Calculated properties

Calculations on Al1 Ca4 Ni4 (C2/m) (-0.75% biaxial strain in the (010) plane) with SevenNet-0 (machine-learned potential) yield a strain energy per atom of 0.431 meV per atom and a mean in-plane stress σ∥ (positive = tensile) of -0.455 GPa.

With PBEsol+DMFT, we obtain for CrPt4Ni3 (I4/mmm) (-2.4% uniaxial strain along [001]) a calculated energy gap of 0.00 eV.

Calculations on Co2PdGeSi2 (P4/mmm) (at 12 GPa) with PBEsol yield a density of states within about 0.2 eV of the Fermi energy of 0.650 states/eV per atom, a spin polarisation near the Fermi level of -35.42 % and a max. atomic spin moment ms of 0.440 Bohr magnetons.

Calculations on Se5 Te3 V1 W3 (P3m1) with rVV10 yield a calculated energy gap of 0.00 eV.